Computed values

crystal  system  method  remark  E_T,vert(0→+1) − E_V(GaN) [eV]  Franck-Condon relaxation energy in charge state +1 after the vertical transition from 0 [eV]  mass-weighted structural difference between the equilibrium geometries in charge states +1 and 0 [amu^½ Å]
N-vacancy defect near the interface of pseudomorphically strained Al₀.₅Ga₀.₅N on GaN(0001)  6.2 Å into GaN from interface 2, N-face GaN (0001̄) / Al₀.₅Ga₀.₅N, 4-fold Ga coordination  HSE06  one site in one model; this method missed its lab check  2.30  0.81  3.2